DFT results

- CoOs(NH3)6(SCN)6 [P-1]: r2SCAN+rVV10 m*h (17° off [1−10]) 18 m0
- monoclinic C8H18Si2 [P21/c]: r2SCAN+rVV10 effective mass of holes at 3° to the a-axis 6.3 m0, b-axis hole effective mass 12 m0, hole effective mass at 3 degrees from the direction perpendicular to the ab plane 15 m0